DFT results

Within DFT (r2SCAN), an O atom (neighbours Ga at 1.83 Å (which has 5 O), Zn at 1.92 Å (4 O), In at 2.08 Å (3 O); 4.94 Å from the defect) at an O vacancy holding one H (charge 0; as H on metal; the missing O was bonded to 2 Ga and 1 Zn; nearest metals Zn at 1.8 Å, Ga at 2.0 Å, Ga at 2.8 Å, Ga at 3.7 Å and Ga at 4.0 Å) in low-density a-InGaZnO₄ model with ρ = 5.24 g·cm⁻³ (remark: not checked against measurements; a learned potential made the glass; this form is never the stable one in HSE06) is found to have an A_iso(¹⁷O) of -71.0 MHz, a smallest-magnitude ¹⁷O A-tensor principal component of -58.0 MHz, a ¹⁷O hyperfine coupling A_yy (intermediate-magnitude principal value) of -59.0 MHz and a ¹⁷O hyperfine principal value (largest in magnitude) of -96.0 MHz.
An O atom (neighbours Ga at 1.84 Å (which has 3 O), Zn at 1.94 Å (4 O), In at 2.08 Å (5 O); 2.92 Å from the defect) at an O vacancy holding one H (charge 0; as H on metal; the missing O was bonded to 2 Ga and 1 Zn; nearest metals Ga at 1.7 Å, Zn at 2.0 Å, Ga at 2.3 Å, Zn at 3.2 Å and Ga at 3.3 Å) in amorphous In-Ga-Zn-O (In:Ga:Zn = 1:3:6) was studied in HSE06 on r2SCAN geometries (remark: not checked against measurements; a learned potential made the glass; this form is never the stable one in HSE06), where its A_iso(¹⁷O) equals -33.4 MHz, its smallest-magnitude ¹⁷O A-tensor principal component equals -16.2 MHz, its ¹⁷O hyperfine coupling A_yy (intermediate-magnitude principal value) equals -16.8 MHz and its ¹⁷O hyperfine principal value (largest in magnitude) equals -67.2 MHz.
Within DFT (r2SCAN), an O atom (neighbours Ga at 1.83 Å (which has 4 O), Ga at 1.91 Å (5 O), Ga at 2.05 Å (5 O); 2.73 Å from the defect) at an O vacancy holding one H (charge 0; as H on metal; the missing O was bonded to 4 Ga; nearest metals Ga at 1.7 Å, Ga at 2.2 Å, Ga at 2.2 Å, Ga at 2.3 Å and Ga at 3.4 Å) in a-Ga₂O₃ (remark: not checked against measurements; a learned potential made the glass; this form is never the stable one in HSE06) is found to have an A_iso(¹⁷O) of -96.0 MHz, a smallest-magnitude ¹⁷O A-tensor principal component of -88.0 MHz, a ¹⁷O hyperfine coupling A_yy (intermediate-magnitude principal value) of -88.0 MHz and a ¹⁷O hyperfine principal value (largest in magnitude) of -113 MHz.
An O atom (neighbours Ga at 1.90 Å (which has 4 O), Zn at 1.94 Å (4 O), Ga at 2.13 Å (5 O), Ga at 2.30 Å (4 O); 2.84 Å from the defect) at an O vacancy with one H 2.7 Å away (charge 0; as H on metal; the missing O was bonded to 1 In, 1 Ga and 2 Zn; the metals nearest to the vacant site are Ga at 1.7 Å, In at 2.0 Å, Zn at 2.8 Å, Zn at 3.0 Å and Zn at 3.0 Å) in amorphous In-Ga-Zn oxide (In:Ga:Zn = 3:1:2) was studied in DFT (r2SCAN) (remark: not checked against measurements; a learned potential made the glass; it may ionize in a larger cell; this form is never the stable one in HSE06), where its A_iso(¹⁷O) equals -33.6 MHz, its smallest-magnitude ¹⁷O A-tensor principal component equals -22.3 MHz, its ¹⁷O hyperfine coupling A_yy (intermediate-magnitude principal value) equals -22.5 MHz and its ¹⁷O hyperfine principal value (largest in magnitude) equals -55.9 MHz.